First-principles data

amorphous-phase InGaZnO4, O atom (bonded to 2 In and 1 Zn; 3.24 Å from the defect) at interstitial H (charge -1; as H on metal; nearest metals Ga at 1.6 Å, Zn at 2.9 Å, Ga at 3.2 Å, In at 3.2 Å and Ga at 3.3 Å) by HSE06 on r2SCAN geometries (remark: such values missed their lab check; a learned potential made the glass; usually not the lowest form at this charge) -> quadrupole coupling C_Q of ¹⁷O 5.89 MHz